Simulation summary

| formula | theory | remark | E_c − E_F at the interface [eV] | E_F − E_v at the interface [eV] |
|---|---|---|---|---|
| marcasite-type CuSe2(101)/cubic Ge(100) | r2SCAN+rVV10 with HSE06 band edges | this method failed a lab check: a barrier's change between two metals on one substrate | 0.55 | 0.12 |